Simulation summary

At the hybrid DFT (HSE06) level, C$_7$H$_9$N in No. 15 shows a calculated minimum direct band gap of 4.93 eV and a calculated E$_g$ (with SOC) of 4.72 eV. At the hybrid DFT (HSE06) level, RuPmRa$_2$O$_6$ in No. 225 (remark: 4f levels left out) shows a calculated minimum direct band gap of 2.36 eV.